First-principles data

compound	space group	case	functional	remark	result
LaAg2BiS4	No. 10	hole-type charge carriers	r2SCAN with spin–orbit coupling	The undoped crystal's own electrons and holes change the coefficient by 10 μV/K or more up to 10¹⁹ per cm³ at 900 K, and the second set's often at heavier doping and lower temperature too. Those values hang on the gap, and on giving electrons and holes the same relaxation time. r2SCAN usually makes a gap too narrow. HSE06 gives these bands a gap of 1.05 eV	Seebeck coefficient (1e+18 cm⁻³ doping, 600 K) 646 uV/K; Seebeck coefficient (1e+19 cm⁻³ doping, 600 K) 452 uV/K; Seebeck coefficient (1e+20 cm⁻³ doping, 600 K) 262 uV/K; Seebeck coefficient (1e+21 cm⁻³ doping, 600 K) 98 uV/K
K2Zn(H2P2O7)2·2H2O	No. 2	hole-type charge carriers	r2SCAN with spin–orbit coupling	The holes are so heavy that they may hop rather than move in bands, which the calculation assumes	Seebeck coefficient (1e+18 cm⁻³ doping, 600 K) 767 uV/K; Seebeck coefficient (1e+19 cm⁻³ doping, 600 K) 569 uV/K; Seebeck coefficient (1e+20 cm⁻³ doping, 600 K) 370 uV/K; Seebeck coefficient (1e+21 cm⁻³ doping, 600 K) 171 uV/K
Ruddlesden-Popper Rb3Cd2Cl7	-	n-type carriers	HSE06 with spin–orbit coupling	-	Seebeck coefficient (1e+18 cm⁻³ doping, 600 K) -498 uV/K; Seebeck coefficient (1e+19 cm⁻³ doping, 600 K) -302 uV/K; Seebeck coefficient (1e+20 cm⁻³ doping, 600 K) -121 uV/K
Ag3GeF7	No. 8	hole-type charge carriers	r2SCAN with spin–orbit coupling	The undoped crystal's own electrons and holes change the coefficient by 10 μV/K or more up to 10¹⁹ per cm³ at 900 K, and the second set's often at heavier doping and lower temperature too. Those values hang on the gap, and on giving electrons and holes the same relaxation time. r2SCAN usually makes a gap too narrow. HSE06 gives these bands a gap of 2.51 eV; The holes are so heavy that they may hop rather than move in bands, which the calculation assumes	Seebeck coefficient (1e+18 cm⁻³ doping, 600 K) 795 uV/K; Seebeck coefficient (1e+19 cm⁻³ doping, 600 K) 597 uV/K; Seebeck coefficient (1e+20 cm⁻³ doping, 600 K) 399 uV/K; Seebeck coefficient (1e+21 cm⁻³ doping, 600 K) 198 uV/K
CaRh2Ge2	No. 139	hole-type charge carriers	HSE06 with spin–orbit coupling	-	Seebeck coefficient (1e+18 cm⁻³ doping, 600 K) 1 uV/K; Seebeck coefficient (1e+19 cm⁻³ doping, 600 K) 1 uV/K; Seebeck coefficient (1e+20 cm⁻³ doping, 600 K) 0 uV/K; Seebeck coefficient (1e+21 cm⁻³ doping, 600 K) 0 uV/K
AgGaTeSe	I212121	holes	HSE06 with spin–orbit coupling	-	Seebeck coefficient (1e+18 cm⁻³ doping, 600 K) 559 uV/K; Seebeck coefficient (1e+19 cm⁻³ doping, 600 K) 366 uV/K; Seebeck coefficient (1e+20 cm⁻³ doping, 600 K) 196 uV/K; Seebeck coefficient (1e+21 cm⁻³ doping, 600 K) 79 uV/K
ordered Hg0.5Cd0.5Te	No. 31	n-type carriers	HSE06 with spin–orbit coupling	-	Seebeck coefficient (1e+18 cm⁻³ doping, 600 K) -215 uV/K; Seebeck coefficient (1e+19 cm⁻³ doping, 600 K) -84 uV/K
AgHg2GaS4	No. 121	hole-type charge carriers	r2SCAN with spin–orbit coupling	The undoped crystal's own electrons and holes change the coefficient by 10 μV/K or more up to 10¹⁸ per cm³ at 600 K and up to 10¹⁹ at 900 K, and the second set's often at heavier doping and lower temperature too. Those values, of which some even have their sign reversed, hang on the gap, and on giving electrons and holes the same relaxation time. r2SCAN usually makes a gap too narrow. HSE06 gives these bands a gap of 1.20 eV	Seebeck coefficient (1e+18 cm⁻³ doping, 600 K) 373 uV/K; Seebeck coefficient (1e+19 cm⁻³ doping, 600 K) 510 uV/K; Seebeck coefficient (1e+20 cm⁻³ doping, 600 K) 321 uV/K; Seebeck coefficient (1e+21 cm⁻³ doping, 600 K) 151 uV/K